First-principles data

Cu2SOH2 [Pmn21] by PBEsol (remark: doubtful) -> direction-averaged hole mass m$_{h}$ (harmonic mean) 0.966 m_0
Zn$_{6}$SeTe$_{5}$ [P$\bar{4}$m2, tetragonal] by optB86b-vdW -> direction-averaged hole mass m$_{h}$ (harmonic mean) 0.199 m_0
Sr$_{2}$PbO$_{4}$ [I4/mmm, tetragonal] by MVS -> direction-averaged hole mass m$_{h}$ (harmonic mean) 1.470 m_0
CaAl$_{2}$S$_{4}$ [P$\bar{4}$2m, tetragonal] by r²SCAN (remark: doubtful) -> direction-averaged hole mass m$_{h}$ (harmonic mean) 1.169 m_0
AgAuZnSiSe4 [I-4] by r²SCAN (remark: doubtful) -> direction-averaged hole mass m$_{h}$ (harmonic mean) 0.193 m_0
NaLi$_{2}$As [R3m, rhombohedral] by TASK (remark: doubtful) -> direction-averaged hole mass m$_{h}$ (harmonic mean) 0.509 m_0
TiSe$_{2}$I$_{2}$ [C2/m, monoclinic] by r²SCAN+D3(BJ) (remark: doubtful) -> direction-averaged hole mass m$_{h}$ (harmonic mean) 1.708 m_0
Sr$_{2}$ZnPAs [P2$_{1}$/m, monoclinic] by PBEsol -> direction-averaged hole mass m$_{h}$ (harmonic mean) 0.151 m_0, VRH shear modulus G 17.78 GPa, Young's modulus E in the Hill approximation 46.45 GPa, ν (Hill average) 0.306, isotropic aggregate V$_{P}$ 3.857 km s⁻¹, polycrystalline shear wave velocity 2.037 km s⁻¹
SrZn2Cl6 [C2/m] by AM05 (remark: doubtful) -> direction-averaged hole mass m$_{h}$ (harmonic mean) 2.362 m_0
BaFeSO [P2$_{1}$/m, monoclinic] by r²SCAN -> direction-averaged hole mass m$_{h}$ (harmonic mean) 5.191 m_0, Γ-point frequency of the computational cell's topmost phonon branch 667.5 1/cm, maximum local spin moment 3.137 μ_B
InHHfF$_{6}$ [P1, triclinic] by HSE06 (remark: doubtful) -> direction-averaged hole mass m$_{h}$ (harmonic mean) 6.519 m_0
RbNa$_{4}$AuP$_{2}$ [R$\bar{3}$m, rhombohedral] by r²SCAN -> direction-averaged hole mass m$_{h}$ (harmonic mean) 0.631 m_0
Sc$_{4}$InGaN$_{6}$ [P2/m, monoclinic] by PBEsol (remark: doubtful) -> direction-averaged hole mass m$_{h}$ (harmonic mean) 0.409 m_0
CdZn$_{3}$Se$_{2}$STe [Cm, monoclinic] by LAK -> direction-averaged hole mass m$_{h}$ (harmonic mean) 0.340 m_0
BaCaCdS$_{3}$ [Cmcm, orthorhombic] by r²SCAN -> direction-averaged hole mass m$_{h}$ (harmonic mean) 0.704 m_0, Γ-point frequency of the computational cell's topmost phonon branch 307.8 1/cm
Al$_{5}$P$_{3}$Sb$_{2}$ [R3m, rhombohedral] by PBEsol (remark: doubtful: the gap is so narrow that the bands may be inverted) -> direction-averaged hole mass m$_{h}$ (harmonic mean) 0.249 m_0